TiRuRhAl (F-43m) by r2SCAN => shear modulus G 135 GPa, Young's modulus of elasticity 337 GPa, transverse contraction ratio 0.25, theoretical density 8.37 g/cm^3, inverse volume compressibility 227 GPa, A_U 0.03